Computed values

When the (100) PdBaSi₃ surface (I4mm) (4.4 Å slab) is calculated with PBEsol+DMFT, the largest lasting moment of a d shell in the paramagnet is 0.000 μB, the largest instantaneous moment of a d shell is 0.703 μB and the mass enhancement of the quasiparticles is 1.004.

We ran r²SCAN on a carbon-on-oxygen substitution (4-fold site) in VMgO₃ (Cmcm) (sublattice concentration 1/18) and found that its lattice constant a is 5.272 Å, its lattice constant b is 10.09 Å, its lattice constant c is 5.233 Å, its mean distance from the doped site to its 4 nearest neighbours is 1.989 Å and its change in volume per atom is 0.394 %.

We ran OFR2 on substitutional palladium in hcp Ag (sublattice concentration 1/36) and found that its density of states within about 0.4 eV of the Fermi level is 0.298 states/eV per atom.

We ran GGA-PBEsol on AgMgBa (P4/nmm) and found that its lowest optical phonon at the zone centre (negative if imaginary) is 54.71 cm⁻¹.

We ran HSE06 on HgAgNb₃ (Fmm2) and found that its calculated band gap is 0.00 eV.

When SrBa₂S₃ (P-3m1) is calculated with GGA-PBEsol, the volume is 30.0 Å³ per atom.

We ran GGA-PBEsol on the (10-10) CoV₂BaO₈ surface (P-3) (4.5 Å slab) and found that its magnetic moment is 0.08 μB per atom.

When a film, in (110) orientation, of GaNi₃Mn (ca. 8 Å thick, in the ordered crystal's own setting, outermost Ni sites occupied by Au) is calculated with LDA, the magnetic moment is 0.75 μB per atom.

We ran HSE06 on the (0001) GaZn₂Rh surface (P6₃/mmc) (4.0 Å slab) (remark: doubtful) and found that its work function is 3.96 eV.

When SnIn₂Rh₂ (P-3m1) is calculated with GGA-PBEsol, the density of states within about 0.2 eV of the Fermi level is 0.436 states/eV per atom, the shear modulus (Hill average) is 53.75 GPa, the Young's modulus (Hill average) is 142.6 GPa, the elastic constant C11 is 206.0 GPa, the elastic constant C12 is 105.1 GPa and the elastic constant C13 is 96.47 GPa.

When the (001) Bi₂In₃Ba surface (C2/m) (7.9 Å slab) is calculated with v2-sregTM (remark: doubtful), the density of states within about 0.2 eV of the Fermi level is 0.383 states/eV per atom.

We ran MS-B86bl on Cl substituting for S (site 5 of 8) in CdHg2Zn5S8 (P3m1) (1 in 24) (remark: doubtful: it includes the strain energy of another functional's geometry) and found that its substitution energy is 0.97 eV.

When a silicon-on-phosphorus substitution (site 2 of 4) in AlGa₆P₄As₃ (Imm2) (sublattice concentration 1/8) is calculated with HSE06, the substitution energy is 2.07 eV.

We ran GGA-PBEsol on a film, in (010) orientation, of TiSi (roughly 8 Å in thickness, outermost Ti sites occupied by Nb) and found that its density of states within about 0.2 eV of the Fermi level is 0.806 states/eV per atom.

We ran SOGGA on NaRhS2 (P-3m1) and found that its bulk modulus is 76 GPa.

We ran r²SCAN on a neutral yttrium vacancy in CoYSi (P4/nmm) (24-atom supercell, referenced to the pure elements) and found that its formation energy is 3.37 eV.